At the LDA level, neutral antisite lanthanum on the yttrium sublattice (LaY) (site 1 of 2) in LaY3As4 (space group Cmmm) (32 atoms/cell) shows a density of states within about 0.4 eV of the Fermi energy of 0.139 states/eV per atom.